First-principles data

Task: estimate the DFT (PBE) result for Sn2PbSeTe2 (#11) (remark: doubtful: the gap is so narrow that the bands may be inverted).
Answer: conduction-band effective mass 0.12 mₑ

Q: What does r2SCAN meta-GGA give for hexagonal gallium monophosphide (biaxially strained by +1.5% in the (0001) plane, cell otherwise fixed)?
A: The conduction-band effective mass is 0.18 mₑ.
As measured, unstrained GaP (F-43m) has an electron mass of 0.254 m_e.

Q: What does r2SCAN+SOC give for Ti8Mo4CN3 (#164) (pressure: 12 GPa)?
A: The DOS within ~0.4 eV of EF is 0.781 states/eV per atom.

Q: What does MACE-MPA-0 (machine-learned potential) give for W3Mo2CrN6 (#12) (biaxially strained by +2.4% in the (001) plane)?
A: The V/N is 10.0 Å^3/atom.

Task: estimate the revTPSS result for WHf3O8 (#10).
Answer: calculated band gap Eg 0.00 eV

Task: estimate the MACE-MPA-0 (machine-learned potential) result for NaZnHBr2 (#47).
Answer: V/N 20.3 Å^3/atom

Task: estimate the PET-OMat-S (machine-learned potential) result for Ag3In4 (#139) (biaxially strained by +3% in the (001) plane).
Answer: elastic strain energy 4.299 meV/atom and average in-plane normal stress (+ tensile, − compressive) 0.922 GPa

Q: What does HSE06 hybrid DFT give for TiGe2O6 (C222)?
A: The calculated band gap Eg is 5.92 eV.

Task: estimate the rev-vdW-DF2 result for Ge2As2Te5 (#164) ([11-20] axis strained uniaxially by +1.5%).
Answer: a-axis length 4.157 Å, length of lattice vector c 16.56 Å, density ρ 6.197 g/cm^3, mean nearest-neighbour distance 2.914 Å, minimum first-shell distance around As 2.854 Å and d_max from As to its first coordination shell 3.037 Å
Experiment gives unstrained Ge2As2Te5 (trigonal, P-3m1) a = 4.084, c = 17.01 Å and a density of 6.3 g/cm³ (X-ray density).

Q: What does DFT (PBEsol) give for GeSi5 (#187)?
A: The V/N is 20.4 Å^3/atom.

Q: What does PET-OMAD-S (machine-learned potential) give for PtAu (#187) (biaxially strained by +0.75% in the (0001) plane)?
A: The V/N is 16.1 Å^3/atom.

Task: estimate the vdW-DF-cx result for MoCo2B4 (#71) (biaxially strained by -3% in the (010) plane).
Answer: DOS within ~0.2 eV of EF 0.258 states/eV per atom, elastic strain energy 31.20 meV/atom and average in-plane normal stress (+ tensile, − compressive) -21.54 GPa